DFT results

Within r²SCAN+U+rVV10, Tl$_2$Mn$_2$Br$_7$ in P$\bar{1}$ is found to have a largest sphere-integrated spin magnetic moment of 4.43 μ_B.